According to PBEsol, NaLi2Ca6N3Te3 in C2/m (remark: doubtful: it relaxed to a cell whose proportions differ from the given one's by over 8%) has an E_mix (ref. LiCa2NTe and NaCa2NTe, both P4/mmm) of 0.146 meV atom⁻¹.

At the HSE06 level, Na2LiCa6N3Te3 in C2/m shows an E_mix (ref. LiCa2NTe and NaCa2NTe, both P4/mmm) of 1.479 meV atom⁻¹.